First-principles data

Q: What does r2SCAN+rVV10 give for LiScBiNbO6 (space group Pm) (remark: doubtful: it includes the strain energy of another functional's geometry)?
A: The mixing enthalpy with respect to Pm LiBi2NbO6 and Pm LiSc2NbO6 is -57.61 meV per atom.